1. tetragonal strontium gold copper silicide (SrAuCuSi2) [I-4m2, no. 119], (100) face, 8.5 Å thick film: r²SCAN near-Fermi-level density of states (DOS, window half-width ≈ 0.2 eV) 0.354 states/eV per atom
2. tetragonal Nb-Mo-Ga compound Nb2MoGa2 [P4/mbm, no. 127], (100) face, 6.7 Å thick film: HISS near-Fermi-level density of states (DOS, window half-width ≈ 0.2 eV) 0.586 states/eV per atom
3. rhombohedral gold bismuth antimonide (AuBi2Sb) [R-3m, no. 166], (10-10) face, 3.7 Å thick film: HISS (remark: doubtful) near-Fermi-level density of states (DOS, window half-width ≈ 0.2 eV) 0.359 states/eV per atom
4. FeIr2Ni8 [C2/m], (100) surface, 12.3 Å film: GGA-PBEsol near-Fermi-level density of states (DOS, window half-width ≈ 0.2 eV) 1.312 states/eV per atom, electron spin polarization in an energy window around E_F -27.95 %, highest spin moment of any atom 2.836 Bohr magnetons
5. hexagonal Ru-Ir-Co compound Ru2IrCo [P-6m2, no. 187]: GGA-PBEsol near-Fermi-level density of states (DOS, window half-width ≈ 0.2 eV) 1.000 states/eV per atom, electron spin polarization in an energy window around E_F -1.64 %, G_Hill 167.1 GPa, aggregate Young's modulus Y (VRH) 428.5 GPa, C11 589.2 GPa, C12 206.3 GPa
6. rhombohedral Ba2Pt6SiAs [R-3m, no. 166], (11-20) face, 10.0 Å thick film: GGA-PBEsol near-Fermi-level density of states (DOS, window half-width ≈ 0.2 eV) 0.401 states/eV per atom
7. zirconium monosulfide (ZrS), (100) thin film, ~9 Å thick, outermost S replaced by O: GGA-PBEsol near-Fermi-level density of states (DOS, window half-width ≈ 0.2 eV) 0.670 states/eV per atom
8. ScCo4Sn2Ge4 [I-42m], (001) surface, 4.1 Å film: r²SCAN+rVV10 near-Fermi-level density of states (DOS, window half-width ≈ 0.2 eV) 0.653 states/eV per atom
9. CeNi2P2 [I4/mmm]: HSE near-Fermi-level density of states (DOS, window half-width ≈ 0.2 eV) 0.315 states/eV per atom
10. tetragonal Co-Cu-Al compound Co2CuAl3 [P4/mmm, no. 123], (110) face, 6.0 Å thick film: GGA-PBEsol near-Fermi-level density of states (DOS, window half-width ≈ 0.2 eV) 0.613 states/eV per atom, electron spin polarization in an energy window around E_F -16.31 %
11. tetragonal nickel germanide (NiGe4) [P4/nbm, no. 125], (001) face, 10.4 Å thick film: N12 near-Fermi-level density of states (DOS, window half-width ≈ 0.2 eV) 0.365 states/eV per atom
12. tetragonal scandium hafnium nitride (ScHf4N4) [I4/m, no. 87], (001) face, 6.7 Å thick film: HSE near-Fermi-level density of states (DOS, window half-width ≈ 0.2 eV) 0.328 states/eV per atom
13. orthorhombic Y-Rh-Zn compound Y2Rh2Zn [Immm, no. 71], (010) face, 8.7 Å thick film: r²SCAN near-Fermi-level density of states (DOS, window half-width ≈ 0.2 eV) 0.511 states/eV per atom
14. ZrCoGa2 [Cmcm], (001) surface, 9.5 Å film: HSE near-Fermi-level density of states (DOS, window half-width ≈ 0.2 eV) 0.254 states/eV per atom
15. Hf2TiMoN2 [Amm2], (010) surface, 7.5 Å film: HSE near-Fermi-level density of states (DOS, window half-width ≈ 0.2 eV) 0.367 states/eV per atom
16. orthorhombic barium strontium iron oxide (BaSr2FeO5) [Immm, no. 71], (010) face, 11.7 Å thick film: r²SCAN (remark: doubtful) near-Fermi-level density of states (DOS, window half-width ≈ 0.2 eV) 0.043 states/eV per atom, electron spin polarization in an energy window around E_F 100 %, highest spin moment of any atom 3.694 Bohr magnetons